LiPdSi2 (Cmcm)
functional: PBE
computed energy band gap: 0.00 eV

Al₂NP (P4̄m2), at the lattice parameters of Ga₂NP
functional: PBE+D3(BJ)
computed energy band gap: 0.00 eV

Cu2AsF (P-4m2)
functional: PBEsol
computed energy band gap: 0.00 eV

Cd2Sn2GeO8 (C2/m)
functional: TPSS
computed energy band gap: 0.82 eV

Mo₂NbN₃ (P6̄), under uniaxial strain of -1.5% in the [0001] direction
functional: revTPSS
computed energy band gap: 0.00 eV

Be3ZnO3S (Pm)
functional: rSCAN
computed energy band gap: 1.96 eV

TiSiC2 (P63mc), on the lattice of ZrSiC2
functional: PBEsol
computed energy band gap: 1.03 eV

MgZnTi2O6 (R3)
functional: PBE+U
computed energy band gap: 3.65 eV

Sc₄InAlN₆ (Cm)
functional: TPSS
computed energy band gap: 0.87 eV

GeSi₃ (R3m)
functional: PBE0
computed energy band gap: 1.75 eV

anatase-type zirconium(IV) oxide (I4₁/amd), under uniaxial strain of -1.5% in the [001] direction
functional: GW (G₀W₀@PBEsol)
computed energy band gap: 5.66 eV
experiment: ZrO2 (phase not stated): band gap 5.8 eV (gate oxide)

Nb₃TaN₄ (Pm3̄m)
functional: PBEsol
computed energy band gap: 0.00 eV